Computed values

Within r2SCAN+rVV10, AgCu<sub>2</sub>AsTe<sub>4</sub> (I-4, #82) is found to have an enthalpy of formation of 0.00 eV per atom.
Gd6WO12 (R-3) was studied in hybrid DFT (HSE06), where its enthalpy of formation equals -3.33 eV per atom. Experimentally, Gd6WO12 (phase not stated) has a formation enthalpy of -6410.3 kJ/mol (298 K).
Within r2SCAN+rVV10, the mercury cadmium oxide HgCd<sub>4</sub>O<sub>5</sub> (I4/m, #87) is found to have an enthalpy of formation of -1.11 eV per atom.
Within r2SCAN+rVV10, monoclinic Cu<sub>2</sub>GeS<sub>3</sub> (Cc, #9) is found to have an enthalpy of formation of -0.41 eV per atom. In experiments on Cu2GeS3 (Cc), the formation enthalpy is -226 kJ/mol (298 K, EMF).